{"formula": "Y3Te4", "sg": "R3m", "xc": "r2SCAN", "bandwidth of hyperbolic dispersion [eV]": 0.46, "chroma √(a*² + b*²)": 10, "L* value": 61, "color coordinate a*": 1, "b*": -10, "minimum plasma frequency over polarization directions [eV]": 0.19}
{"formula": "iron germanide Fe₁₃Ge₂", "sg": "P1̄", "xc": "r2SCAN", "bandwidth of hyperbolic dispersion [eV]": 0.00, "chroma √(a*² + b*²)": 4, "L* value": 78, "color coordinate a*": 1, "b*": 3, "minimum plasma frequency over polarization directions [eV]": 3.97}
{"formula": "manganese rhodium silicide MnRhSi", "sg": "Pnma", "xc": "r2SCAN", "bandwidth of hyperbolic dispersion [eV]": 0.00, "chroma √(a*² + b*²)": 2, "L* value": 76, "color coordinate a*": 0.00, "b*": 2, "minimum plasma frequency over polarization directions [eV]": 3.09}
{"formula": "YNi₃ZnAl intermetallic", "sg": "P6̄2m", "xc": "r2SCAN", "bandwidth of hyperbolic dispersion [eV]": 0.00, "chroma √(a*² + b*²)": 11, "L* value": 83, "color coordinate a*": -1, "b*": 11, "minimum plasma frequency over polarization directions [eV]": 2.09}
{"formula": "Ni3 Se1 Te1", "sg": "R3", "xc": "r2SCAN+rVV10", "bandwidth of hyperbolic dispersion [eV]": 0.00, "chroma √(a*² + b*²)": 7, "L* value": 81, "color coordinate a*": -1, "b*": 7, "minimum plasma frequency over polarization directions [eV]": 3.45}
{"formula": "yttrium copper antimonide YCuSb₂", "sg": "P4/nmm", "xc": "r2SCAN", "bandwidth of hyperbolic dispersion [eV]": 0.26, "chroma √(a*² + b*²)": 2, "L* value": 75, "color coordinate a*": 2, "b*": 0.0, "minimum plasma frequency over polarization directions [eV]": 2.12}
{"formula": "Y3Th", "sg": "P63/mmc", "xc": "r2SCAN", "bandwidth of hyperbolic dispersion [eV]": 0.00, "chroma √(a*² + b*²)": 1, "L* value": 82, "color coordinate a*": -1, "b*": -1, "minimum plasma frequency over polarization directions [eV]": 2.58}
{"formula": "Sc₃Zn₁₁ intermetallic", "sg": "Immm", "xc": "r2SCAN", "bandwidth of hyperbolic dispersion [eV]": 0.00, "chroma √(a*² + b*²)": 6, "L* value": 78, "color coordinate a*": 2, "b*": 5, "minimum plasma frequency over polarization directions [eV]": 3.51}
{"formula": "zirconium niobium carbide ZrNb₃C₄", "sg": "R3̄m", "xc": "r2SCAN", "bandwidth of hyperbolic dispersion [eV]": 0.00, "chroma √(a*² + b*²)": 8, "L* value": 65.9, "color coordinate a*": 7, "b*": 4, "minimum plasma frequency over polarization directions [eV]": 5.34}
{"formula": "Al2 C1 Hf4 N1", "sg": "P3̄m1", "xc": "r2SCAN", "bandwidth of hyperbolic dispersion [eV]": 0.00, "chroma √(a*² + b*²)": 3, "L* value": 73, "color coordinate a*": 1, "b*": -3, "minimum plasma frequency over polarization directions [eV]": 3.63}
{"formula": "Mn₂Fe₃Pb intermetallic", "sg": "I4₁/amd", "xc": "r2SCAN", "bandwidth of hyperbolic dispersion [eV]": 0.00, "chroma √(a*² + b*²)": 5, "L* value": 77.9, "color coordinate a*": 1, "b*": 4, "minimum plasma frequency over polarization directions [eV]": 4.60}
{"formula": "Ca₅Cd₂ intermetallic", "sg": "Ibam", "xc": "r2SCAN", "bandwidth of hyperbolic dispersion [eV]": 0.00, "chroma √(a*² + b*²)": 3, "L* value": 85, "color coordinate a*": 2, "b*": 2, "minimum plasma frequency over polarization directions [eV]": 2.32}
{"formula": "BiTe", "sg": "P-3m1", "xc": "r2SCAN", "bandwidth of hyperbolic dispersion [eV]": 0.00, "chroma √(a*² + b*²)": 2, "L* value": 89, "color coordinate a*": -2, "b*": -2, "planar-surface αs [%]": 33}
{"formula": "titanium molybdenum arsenide TiMoAs₂", "sg": "Pmc2₁", "xc": "r2SCAN", "bandwidth of hyperbolic dispersion [eV]": 0.00, "chroma √(a*² + b*²)": 5, "L* value": 75.5, "color coordinate a*": -2, "b*": 5, "minimum plasma frequency over polarization directions [eV]": 1.58}
{"formula": "Ti3Nb2B6", "sg": "Cmmm", "xc": "r2SCAN", "bandwidth of hyperbolic dispersion [eV]": 0.00, "chroma √(a*² + b*²)": 1, "L* value": 74.9, "color coordinate a*": -1, "b*": 1, "minimum plasma frequency over polarization directions [eV]": 3.07}
{"formula": "In3Te2Se2", "sg": "R-3m", "xc": "r2SCAN+rVV10", "bandwidth of hyperbolic dispersion [eV]": 0.58, "chroma √(a*² + b*²)": 5, "L* value": 65, "color coordinate a*": 2, "b*": -5, "minimum plasma frequency over polarization directions [eV]": 1.34}